{"formula": "grain boundary diffusion of C along the Σ5 (210)[001] symmetric tilt grain boundary in fcc Ag", "xc": "RPBE", "remark": "the same calculation in r2SCAN missed its lab check", "activation energy for diffusion along [001] (including any defect formation energy) [eV]": 0.26, "activation energy for diffusion along [1-20] (including any defect formation energy) [eV]": 0.31, "activation energy in the easiest direction minus the bulk value [eV]": -0.45, "Q_gb,min − Q_bulk + E_seg [eV]": -0.64}
{"formula": "Ga vacancy near the interface between SiO2 and GaN(1-100)", "case": "1.5 Å into the GaN from interface 2, at a site bonded to 4 N, Fermi level at the VBM of GaN, against α-Ga", "xc": "HSE06", "remark": "one site in one model; the defect moves or rebonds away from this site; a hybrid's energy for a metal is a doubtful reference; not checked against measurements", "defect formation energy in charge state +4 [eV]": 5.65, "defect formation energy in charge state +3 [eV]": 5.22, "defect formation energy in charge state +2 [eV]": 6.03, "defect formation energy in charge state +1 [eV]": 6.69}
{"formula": "W(110) + 0.5 ML O (2×1, 3-fold hollow) + 10.6 F(ads) per nm²", "case": "removal of one surface atom as WOF4(g), cell area 1.13 nm²", "xc": "rev-vdW-DF2//r2SCAN+rVV10", "remark": "not checked against measurements; a rebuilt layer, which a real surface needn't reach; an upper bound", "lowest removal energy found among the sites, with any ligands supplied by the surface [eV]": 0.68}
{"formula": "amorphous oxide with a metal composition of In:Ga:Zn = 10:1:1", "case": "O atom (bonded to 2 In and 1 Ga; 3.08 Å from the defect) at an O vacancy with one H 2.7 Å away (charge -1; as H on metal; the missing O was bonded to 3 In; the metals nearest to the vacant site are Ga at 1.6 Å, In at 2.1 Å, In at 2.1 Å, In at 2.2 Å and In at 3.9 Å)", "xc": "LAK on r2SCAN geometries", "remark": "such values missed their lab check; a learned potential made the glass; it may ionize in a larger cell; metals trap two of the electrons, and in HSE06 such forms are almost never as stable as charge +1", "C_Q (e²qQ/h) of ¹⁷O [MHz]": 5.12}
{"formula": "bixbyite In2O3", "sg": "No. 206", "case": "F–vacancy defect pair (F(O)–v(In)), In site in a shell of 6 O, mean radius 2.19 Å, charge states +1 and 0 with net moments of 1 μB and 0 μB respectively", "xc": "DD-r2SCAN", "remark": "one charge is never the lowest (negative U); the host also self-traps holes; such values missed their lab check", "PL FWHM (0 K, hole capture, initial charge 0) [eV]": 0.51}
{"formula": "α-quartz SiO2(0001) with 9.7 geminal silanols per nm²", "case": "ordered monolayer of the aminosilane C15H36N2Si (O-H* + R-SiMe2(NMe2) → O-SiMe2R* + HNMe2, R = 11-aminoundecyl), 3.25 molecules per nm², 2 per cell", "xc": "BEEF-vdW on rev-vdW-DF2 geometries", "remark": "not checked against measurements", "reaction energy per molecule relative to the uncoated surface and gas-phase molecules (negative = favorable) [eV]": -0.50}
{"formula": "ZrSi2", "sg": "No. 63", "case": "Co diffusing by the vacancy mechanism, Zr-site substitution with a V_Zr partner, c < a < b setting", "xc": "optB86b-vdW on r2SCAN geometries", "remark": "not checked against measurements; activation energies built on it missed their lab check", "migration energy along [100] [eV]": 3.58, "upper-bound migration barrier for diffusion in the (010) plane [eV]": 3.71, "upper bound on the barrier to 3D long-range migration, E_m [eV]": 5.15, "highest saddle-point energy for solute jumps, relative to the most stable solute–vacancy pair [eV]": 2.52}
{"formula": "Ru(0001) with a (2×2) O adlayer at quarter-monolayer coverage in hcp hollows", "case": "band of the C-H stretch of CH3 bonded to C (the lower in wavenumber of 2 such; one mode per cell) at the reacting site after the step ZnEt2 → ZnEt* + Et*, simulation cell of 1.0 nm²", "xc": "rev-vdW-DF2", "remark": "the product may have lower forms", "average length of the stretching bonds [Å]": 1.138}
{"formula": "amorphous InZnO_x (In/Zn = 5/1)", "case": "In atom (neighbours O at 2.04, 2.04 and 2.15 Å; nearest metal Zn at 3.13 Å; 2.71 Å from the defect) with the most spin in its sphere at an O vacancy holding one H (charge 0; as H on metal; the missing O was bonded to 4 In; nearest metals In at 1.8 Å, In at 2.4 Å, In at 2.7 Å, In at 2.7 Å and Zn at 3.4 Å)", "xc": "r2SCAN", "remark": "a learned potential made the glass; it may ionize in a larger cell; this form is never the stable one in HSE06", "s-orbital spin population in the atom's PAW sphere [electrons]": 0.108, "α minus β p-electron population in the atom's PAW sphere [electrons]": 0.090, "d-projected spin population within the atomic PAW sphere [electrons]": 0.002}
{"formula": "GaAs(110) with 1 ML OH atop surface Ga and 1 ML H atop surface As (one per site)", "case": "band of the O-H stretch of OH bonded to Ga (the lower in wavenumber of 2 such; one mode per cell) at the reacting site after the step O-H* + SiMe3(NMe2) → O-SiMe3* + HNMe2, simulation cell of 1.4 nm²", "xc": "r2SCAN+rVV10", "remark": "not checked against measurements; the product may have lower forms", "surface-normal component of the infrared intensity per cell [km/mol]": 5.1}
{"formula": "Si–O bond rupture in Si(OH)3-OH on reaction with H3PO4 in aqueous medium", "case": "4 additional explicit waters, etchant concentration 1 mol/L, associative mechanism, alternative to the lowest-energy path located", "xc": "r2SCAN-D4/SMD//B3LYP-D4", "remark": "this method missed its lab check", "Gibbs free energy of activation ΔG‡ at 25 °C for the greatest climb from the reactants or any previously reached minimum [kJ/mol]": 62.6}
{"formula": "surface step CpAlH2(a) → CpAlH(a) + H(a) on an IrAl(110) slab terminated by both Al and Ir", "xc": "harmonic transition-state theory on r2SCAN+rVV10//rev-vdW-DF2", "remark": "the same calculation in rev-vdW-DF2 missed its lab check on barriers; an adsorbate's ring lies on the surface, and has nearly left its metal; the saddle has no imaginary mode on a rigid slab", "log10 of the site-normalized backward rate constant in s⁻¹ at unit coverages, 300 °C": 10.7}
{"formula": "pair of substitutional C atoms on adjacent top and bottom S sites in freestanding monolayer 2H-WS2", "xc": "r2SCAN+rVV10", "remark": "not checked against measurements", "formation energy when neutral (from graphite and α-S) [eV]": 7.11}
{"formula": "HF/Si(100) at a coverage of 6.8 HF per nm² (starting from the clean p(2×2) buckled-dimer surface)", "case": "recoil ejection of H from the surface, H recoil perpendicular to and away from the surface, site 1.88 Å below the outermost atom, 1 H–Si surface bond, cell area 1.18 nm², 0 K", "xc": "r2SCAN", "remark": "this method missed its lab check on differences between elements' cohesive energies", "unrelaxed binding energy of H (cost of removal as a neutral atom, all atoms fixed) [eV]": 3.51}
{"formula": "amorphous InGaO_x (In/Ga = 1/5)", "case": "O atom (neighbours Ga at 1.84 Å (which has 4 O), Ga at 1.85 Å (5 O), Ga at 1.95 Å (5 O)), quenched structure 2, no defects, broadening of 1 eV, energy axis shifted so the ZnO peak matches experiment", "xc": "r2SCAN with half a core hole", "remark": "such values missed their lab check; a learned potential made the glass", "X-ray absorption onset E_onset at the O K edge (0.25 Mb criterion) [eV]": 533.20, "centre of gravity of the oxygen K-edge X-ray absorption spectrum over 528–548 eV [eV]": 539.40, "O K-edge XAS peak position (1st of 2 peaks) [eV]": 535.0, "position of the 2nd of 2 oxygen K-edge absorption peaks [eV]": 539.2}
{"formula": "Si2H6(ad) → 2 SiH3(ad) on Si-terminated TaSi2(10-12), precovered with 15.7 F per nm²", "case": "A = 1.53 nm²", "xc": "harmonic transition-state theory on RPBE//rev-vdW-DF2", "remark": "the surface itself rearranges; the layer rearranges into a lower form than its reference; it may split as it lands; the layer has a lower arrangement that the search missed; the barrier may be too high, as the path starts above the reactants' lowest state; counts from the reactant's rearranged layer; the top may be too high, as its layer is in a higher form than the reactant's; the search may have missed a lower arrangement of the layer; may include a further rebuilding of the surface; a lower path, on which other bonds change too, may exist; the reactant is unbound in this method, so this means little", "decadic logarithm of the forward rate coefficient in s⁻¹ at 200 °C": -11.7, "decadic logarithm of the forward rate coefficient in s⁻¹ at 300 °C": -7.6, "decadic logarithm of the forward rate coefficient in s⁻¹ at 400 °C": -4.7}
{"formula": "cubic Y2O3", "sg": "Ia-3", "case": "Ge on Y's site next to a vacancy of O, charge 0, spin 1/2, on the Y site with 6 O at a mean 2.28 Å, about C1 symmetry", "xc": "PBEsol on HSE06 geometries", "remark": "this charge is never the stable one", "integrated spin density summed over all Ge sites [electrons]": 0.35, "integrated spin density summed over all O sites [electrons]": 0.30, "integrated spin density summed over all Y sites [electrons]": 0.35}
{"formula": "monoclinic HfO2", "sg": "No. 14", "case": "S–Sr defect pair (S(O)–Sr(Hf)), charge +2, on the O site with 3 Hf at 2.04 to 2.14 Å, atom: S with 2 O at 1.65 to 1.66 Å, 4 Hf at 2.47 to 3.28 Å and 1 Sr at 3.00 Å, part of the defect", "xc": "r2SCAN", "ground-state q_Bader(S) [e]": 1.06}
{"formula": "OH-terminated amorphous InGaZnO4 (6.9 OH nm⁻²)", "case": "surface Ga atom (bonded to 3 O, and to O of the adsorbate; 1.5 Å below the adsorbate-free surface's top heavy atom) beside the adsorbed product of the step O-SnBr3* + H2O → O-SnBr2(OH)* + HBr (earlier: SnBr4 binds at O-H and loses Br as HBr), surface coverage 0.86 nm⁻²", "xc": "HSE06 ΔSCF on r2SCAN+rVV10 geometries", "remark": "its lab check passed, but had no case like this; one small patch, and a learned potential made the glass; the surface is metastable, as it has a lower form; the product may have lower forms", "ΔBE(Ga 2p3/2) vs. the substrate peak [eV]": 0.82}
{"formula": "reaction Co(Me-amd)2* → Co(CH3NC(CH2)NCH3)(Me-amd)* + H* on Si-terminated CoSi2(111) precovered with 8.1 Cl per nm²", "case": "1.49 nm² cell, Me-amd: N,N'-dimethylacetamidinate", "xc": "r2SCAN+rVV10//rev-vdW-DF2", "remark": "the same calculation in rev-vdW-DF2 missed its lab check on clean surfaces' barriers; the surface itself rearranges; may be bound too weakly, as this method favours another spin", "transition-state energy relative to the gas-phase reactant [eV]": 0.71}
{"formula": "clean AlSb(110)", "case": "reaction As4(g) → As4* (adsorption of a growth species), 1.61 nm² cell", "xc": "r2SCAN+rVV10", "remark": "not checked against measurements", "adsorbate binding energy E_b (negative if bound) [eV]": -0.93}
{"formula": "amorphous InGaO_x (In/Ga = 1/1)", "case": "O atom (bonded to 1 In and 3 Ga; 2.54 Å from the defect) at an O vacancy with one H 3.2 Å away (charge -1; as H on metal; the missing O was bonded to 3 In and 1 Ga; the metals nearest to the vacant site are Ga at 1.7 Å, In at 1.8 Å, In at 2.5 Å, Ga at 3.6 Å and Ga at 3.7 Å)", "xc": "r2SCAN", "remark": "such values missed their lab check; a learned potential made the glass; metals trap two of the electrons, and in HSE06 such forms are almost never as stable as charge +1", "C_Q (e²qQ/h) of ¹⁷O [MHz]": -3.44, "EFG asymmetry parameter η": 0.37}
{"formula": "clean (110) surface of molybdenum", "case": "Si atom (bonded to 3 O and C) of intact adsorbed (3-aminopropyl)triethoxysilane, surface coverage 0.65 nm⁻²", "xc": "RPBE ΔSCF on r2SCAN+rVV10 geometries", "remark": "not checked against measurements", "core-level Si 2p3/2 binding-energy shift (relative to Si bonded to 3 O and C in gaseous APTES, after adding the adsorbate-free surface's work function) [eV]": 0.28}
{"formula": "La2Si2O7 (amorphous)", "case": "one N2 molecule", "xc": "transition-state theory on PBE0-D3(BJ) on r2SCAN+rVV10 geometries", "remark": "not checked against measurements; a learned potential made the glass; uncertain by an order of magnitude or more; a real film may be far more permeable; in some cells a lower path may be missing, or what the saddle joins is unconfirmed, or the top is approximate, as no saddle converged, or the barrier is only a lower bound for its path, or one of the path's saddles is unconfirmed, so the barrier may be too low", "common logarithm of the infinite-dilution permeability in mol m⁻¹ s⁻¹ Pa⁻¹ at T = 25 °C (median of 5 supercells)": -57.4, "common logarithm of the infinite-dilution permeability in mol m⁻¹ s⁻¹ Pa⁻¹ at T = 200 °C (median of 5 supercells)": -41.9, "common logarithm of the infinite-dilution permeability in mol m⁻¹ s⁻¹ Pa⁻¹ at T = 400 °C (median of 5 supercells)": -34.0, "common logarithm of the infinite-dilution permeability in mol m⁻¹ s⁻¹ Pa⁻¹ at T = 900 °C (median of 5 supercells)": -26.0}